Simulation summary

At the DFT (r2SCAN) level, Ni3Fe7 in C2/m shows a shear modulus of 69 GPa and a Young's modulus of 183 GPa.
According to DFT (r2SCAN), Mg17Y2 in R-3m has a shear modulus of 31 GPa and a Young's modulus of 73 GPa.
According to r2SCAN+rVV10, AlAgP2S6 in P-31c has a shear modulus of 20 GPa and a Young's modulus of 50 GPa.
According to DFT (r2SCAN), NbKS2 in P63/mmc has a shear modulus of 49 GPa and a Young's modulus of 121 GPa.
According to DFT (r2SCAN), IrSi3As3 in Cmc21 has a shear modulus of 77 GPa and a Young's modulus of 189 GPa.
According to DFT (r2SCAN), Li2O in Pnma has a shear modulus of 51 GPa and a Young's modulus of 126 GPa. Experiment gives Li2O (Fm-3m) a Young's modulus of 140 GPa (ceramic).
According to DFT (r2SCAN), Dy3O4F in R-3m has a shear modulus of 60 GPa and a Young's modulus of 159 GPa.
According to r2SCAN+rVV10, ZnN4H8Cl2 in C2/m has a shear modulus of 17 GPa and a Young's modulus of 44 GPa.
At the r2SCAN+rVV10 level, In2Te in P-3m1 shows a shear modulus of 18 GPa and a Young's modulus of 45 GPa.
According to DFT (r2SCAN), GaCd2AgPo4 in Pmn21 has a shear modulus of 12 GPa and a Young's modulus of 31 GPa.
At the DFT (r2SCAN) level, Fe2Li2KRb3F12 in P4/nmm shows a shear modulus of 24 GPa and a Young's modulus of 62 GPa.
At the r2SCAN+rVV10 level, SrLi2SiTe2Se2 in Fmm2 shows a shear modulus of 18 GPa and a Young's modulus of 45 GPa.